First-principles data

| Formula | Symmetry | Case | Method | Remark | S (600 K, doping 1e+18 cm⁻³) [μV/K] | S (600 K, doping 1e+19 cm⁻³) [μV/K] | S (600 K, doping 1e+20 cm⁻³) [μV/K] | S (600 K, doping 1e+21 cm⁻³) [μV/K] |
|---|---|---|---|---|---|---|---|---|
| Sr2Ti6O11N2 | Cm | electrons | r2SCAN + spin-orbit coupling | - | -731 | -532 | -333 | -136 |
| orthorhombic CFNSSn | Pnma | electron transport | HSE06 + spin-orbit coupling | - | -692 | -494 | -295 | -102 |
| trigonal Ba3SSe2 | P-3m1 | free holes | HSE06 + spin-orbit coupling | - | 656 | 459 | 271 | 126 |
| AuCdSb | F-43m | electrons | r2SCAN + spin-orbit coupling | The undoped crystal's own electrons and holes change the coefficient by 10 μV/K or more up to 10²¹ per cm³ at 300 K, up to 10²¹ at 600 K and up to 10²¹ at 900 K, and the second set's often at heavier doping and lower temperature too. Those values, of which some even have their sign reversed, hang on the overlap, and on giving electrons and holes the same relaxation time. r2SCAN can close a real gap. HSE06 gives these bands no gap | 2 | 2 | 1 | -3 |
| monoclinic CdC5ONH5Cl2 | C2/c | free holes | HSE06 + spin-orbit coupling | - | 743 | 545 | 346 | 142 |
| Hg2CdTe2S | Cmc21 | holes | HSE06 + spin-orbit coupling | - | 494 | 383 | 200 | 65 |
| CCaO3-IIIb | - | free holes | HSE06 + spin-orbit coupling | - | 761 | 563 | 365 | 169 |
| monoclinic O5Sb2 | C2/c | free holes | r2SCAN + spin-orbit coupling | The undoped crystal's own electrons and holes change the coefficient by 10 μV/K or more up to 10¹⁸ per cm³ at 900 K, and the second set's often at heavier doping and lower temperature too. Those values hang on the gap, and on giving electrons and holes the same relaxation time. r2SCAN usually makes a gap too narrow. HSE06 gives these bands a gap of 2.34 eV | 843 | 645 | 447 | 255 |
| monoclinic Ba2CaO6W | C2/m | free holes | r2SCAN + spin-orbit coupling | - | 846 | 648 | 449 | 251 |
| P | P-3m1 | holes | HSE06 + spin-orbit coupling | - | 613 | 423 | 227 | 58 |
| orthorhombic La2O4Sr | Cmcm | electron transport | r2SCAN + spin-orbit coupling | - | -576 | -378 | -190 | -58 |
| BeZnSn2As4 | I-4 | holes | r2SCAN + spin-orbit coupling | The undoped crystal's own electrons and holes change the coefficient by 10 μV/K or more up to 10¹⁸ per cm³ at 900 K, and the second set's often at heavier doping and lower temperature too. Those values hang on the gap, and on giving electrons and holes the same relaxation time. r2SCAN usually makes a gap too narrow. HSE06 gives these bands a gap of 1.09 eV | 538 | 346 | 177 | 73 |